Simulation summary

[DFT-r2SCAN] bcc Mo(100) roughened by 0.5 monolayer of its own atoms on random lattice sites and then under a thin melt-quenched MoO3 layer, layer of 43 atoms per nm², mean of 2 samples, 159 Å² surface cell (remark: not checked against measurements; a learned potential made the layer; the bare face reconstructs in this cell; a lower electronic state was found but not used): fraction of reflected electrons with conserved in-plane wavevector = 0.43, interband share of electron reflection = 0.38
[rev-vdW-DF2] the reaction CH3C(CH)CH2* + O* → CH3C(CH)CH* + OH* on Mo(110): C–H distance in the transition state, breaking bond = 1.51 angstrom, forming H-O bond distance at the TS = 1.20 angstrom, abs(ν_imag) at the TS, rigid slab = 1318 cm^-1, net charge on the adsorbate at the saddle point (Bader partitioning) = -1.90 e, zero-point vibrational energy correction to the forward reaction barrier = -0.10 eV
[DFT-r2SCAN] HfZrO4 (Pc), Ga on Hf's site, net spin 0 μB at charge -1 and 1 μB at charge -2 (remark: one charge is never the lowest (negative U); one charge would lose its carrier to a band; such energies were too low in their lab check): vertical photoionization energy for electron emission from charge state -2 = 1.00 eV
[transition-state theory on r²SCAN+rVV10] otherwise hydrogen-terminated 4H-SiC(000-1) surface, reaction CH3* + H* → CH2* + H2(g) (elimination from an adsorbed fragment; the group's H leaves with the other site's H) at two neighbouring top atoms (C-CH3 and C-H), 0.98 nm² cell (remark: not checked against measurements): decadic logarithm of the unimolecular rate constant in s⁻¹ for barrier crossing at 1100 °C = 1.3, decadic logarithm of the unimolecular rate constant in s⁻¹ for barrier crossing at 1350 °C = 3.5, decadic logarithm of the unimolecular rate constant in s⁻¹ for barrier crossing at 1600 °C = 5.1